Compound  Space group  Case  Functional  Remark  Result
CoNiAg₄  P4/mmm, tetragonal  -  MACE-MPA-0 (machine-learned potential)  without LO-TO splitting  ω_max(Γ) 182 1/cm
CuHg₂InS₄  Cm, monoclinic  -  MACE-MPA-0 (machine-learned potential)  -  volume 24.4 Å3/atom
Ca2La4PdPt5  I4/mmm  -  PET-OMat-S (machine-learned potential)  -  ΔH_f -0.99 eV per atom
AlAsGeSe  P3m1  -  optB88-vdW  -  lowest zone-centre optic mode frequency (negative when imaginary) 59.43 1/cm
SrMoF₆  P312, trigonal  +1.6% (11-20) biaxial strain  r²SCAN  -  maximum local spin moment 1.266 Bohr magnetons
MgAl₂Se₄  P-42m, tetragonal  -  r²SCAN  -  static dielectric constant κ 7.5
La₂Ru₂GeSi  P4mm, tetragonal  external pressure of 4 GPa  PBEsol+DMFT  -  largest long-lived d-shell local moment in the paramagnetic state 0.033 Bohr magnetons; maximum instantaneous local moment of a d shell 1.458 Bohr magnetons; quasiparticle mass enhancement factor m*/m_b 1.048
Sr4GeS5  I4/mmm  -  GGA-PBEsol  -  conduction-band effective mass 0.23 m0
MgIn2P2  P63/mmc  -  SCAN+rVV10  -  volume 22.4 Å3/atom
ZnCdSn₂P₃As  P1, triclinic  +2% biaxial (001) strain at constant perpendicular cell length  r²SCAN  without LO-TO splitting  ω_max(Γ) 326 1/cm
TiPtSi  F-43m, cubic  -  PBEsol+DMFT  -  largest long-lived d-shell local moment in the paramagnetic state 0.055 Bohr magnetons; maximum instantaneous local moment of a d shell 1.573 Bohr magnetons
Cd3ZnSe4  R3m  -  HSE  without LO-TO splitting  ω_max(Γ) 222 1/cm